First-principles data

Formula & System & Functional & Remark & ΔH_298 with respect to the isolated reactants [kJ/mol] \\
\hline
intermediate of the gas-phase ligand exchange Cu(hfac)(cod) + BH3 → CuH(cod) + BH2OC(CF3)(CHC(CF3)(O)) & singlet, with both the old and the new bonds; cod: 1,5-cyclooctadiene, hfac: hexafluoroacetylacetonate & PBE0-D3(BJ)//ωB97X-D3(BJ) & not checked against measurements & -93.5 \\